Crystal & Symmetry & System & Theory & Remark & Result & lab value \\
\hline
Co$_2$FePt$_4$Ru$_2$ & Cm & - & PBEsol & - & density of states within about 0.2 eV of the Fermi level 1.331 states/eV per atom; spin polarisation near the Fermi level -7.24 %; largest spin moment on one atom 2.606 μB & - \\
Ba$_2$HgP$_2$ & Cmc2$_1$ & - & HSE06 & - & calculated band gap 0.99 eV & - \\
TaSiC2 & P3m1 & - & r2SCAN & - & volume 12.3 Å³/atom & - \\
Si5Ge3Sn2 & Cm & +0.75% uniaxial strain along [001] & r2SCAN & - & lattice constant a 13.43 Å; lattice constant b 4.034 Å; lattice constant c 9.976 Å; density 4.211 g/cm³; mean distance to the nearest neighbour 2.430 Å; shortest distance from Sn to its first shell of neighbours 2.587 Å & - \\
Co$_3$V & Pm$\bar{3}$m & +2.4% biaxial strain in (001), no Poisson relaxation & r2SCAN & - & calculated band gap 0.00 eV & - \\
SnPt2S3Se3 & P3m1 & -1.6% biaxial strain in the (0001) plane & HSE06+D3 & - & electron effective mass 0.48 m_e & - \\
Cl$_6$HgKTl & P312 & - & TASK & - & electron effective mass 1.76 m_e & - \\
Co$_4$Mn$_3$Si & P4/mmm & - & PBEsol & - & magnetic moment 1.62 μB/atom & - \\
C$_6$HfSi$_4$Zr & Cm & - & MS2 & - & calculated band gap 0.61 eV & - \\
Cr$_{10}$W & C2/m & (010) in-plane biaxial strain of +0.5% & PET-MAD-S 1.6 (machine-learned potential) & - & volume 12.1 Å³/atom & - \\
MoNbO$_8$Ti$_2$ & C222 & (001) in-plane biaxial strain of -1.5% & PBEsol & - & magnetic moment 0.21 μB/atom & - \\
CGaHfMn & P$\bar{6}$m2 & FM & PBEsol & - & lattice constant a 3.090 Å; lattice constant c 12.77 Å; density 9.918 g/cm³; mean distance to the nearest neighbour 2.232 Å & - \\
MgO$_2$Zn & I$\bar{4}$2d & +1.5% biaxial strain in (001), no Poisson relaxation & HSE06 & - & calculated band gap 3.59 eV & Mg0.5Zn0.5O (alloy): band gap = 4.5 eV (film) \\
RuRhNiAg & Cmm2 & on the lattice of RuRhNiCu & HSE06 & - & density of states within about 0.2 eV of the Fermi level 0.654 states/eV per atom; mean Fermi velocity 5.397 10⁵ m/s & - \\
BrHILa & P3m1 & - & rev-vdW-DF2 & - & formation energy -1.70 eV/atom & - \\
CoNbO$_3$ & R$\bar{3}$ & - & LDA & not the ground state & largest spin moment on one atom 1.954 μB & - \\
Co6HfTaTiSi6 & Fmm2 & - & r2SCAN & - & lattice constant a 5.146 Å; lattice constant b 9.583 Å; lattice constant c 15.44 Å; density 8.111 g/cm³; mean distance to the nearest neighbour 2.322 Å; shortest distance from Co to its first shell of neighbours 2.191 Å & - \\
Li2CsAsI6 & R-3 & - & r2SCAN & - & hole mass (harmonic mean over directions) 1.722 m_e; shear modulus (Hill average) 5.55 GPa; Young's modulus (Hill average) 14.09 GPa; elastic constant C11 24.95 GPa; elastic constant C12 7.19 GPa & - \\
In$_2$NY$_6$ & Fm$\bar{3}$m & - & PBEsol & - & density 5.861 g/cm³; mean distance to the nearest neighbour 2.575 Å; lattice constant a 9.585 Å; mean distance from the Y site to its first shell of neighbours 2.342 Å & - \\
Bi$_3$O$_2$S$_4$Sb & Cm & pressure: 3 GPa & r2SCAN & - & lattice constant a 10.76 Å; lattice constant b 3.908 Å; lattice constant c 10.63 Å; density 7.042 g/cm³; mean distance to the nearest neighbour 2.404 Å; shortest distance from O to its first shell of neighbours 2.182 Å & - \\
O$_7$SrTi$_3$ & P2$_1$/m & uniaxial strain ε = -1% along [100] & evGW0@r²SCAN & - & calculated smallest direct gap 5.170 eV & - \\
HfMnSb & P4/nmm & - & N12 & - & density of states within about 0.2 eV of the Fermi level 0.782 states/eV per atom & - \\
As$_3$PbZn$_2$ & Cm & - & MACE-MPA-0 (machine-learned potential) & without LO-TO splitting & highest zone-center phonon 225 cm-1 & - \\
Sc3Pd2Ag & P4/mmm & - & r2SCAN & - & volume 18.6 Å³/atom & - \\